According to r²SCAN+rVV10, Mo/InP(110) (single adatom, bare surface) (remark: the adatom is metastable, as it's lower once it enters or rearranges the surface; it lies within the top layers, so is no ordinary adatom; functionals disagree on its spin) has a distance to the nearest P atom (at its lowest site) of 2.43 Å, a height above the clean surface's outermost atom (at its lowest site) of -0.27 Å, a Bader charge (at its lowest site) of 0.59 e and a magnitude of its Hirshfeld spin moment (at its lowest site) of 2.80 μB.